First-principles data

Q: What does HSE give for InAlGa2P4 (Pmm2)?
A: The energy of mixing from InGa3P4 and InAl3P4 in the Pmm2 structure is 2.717 meV/atom.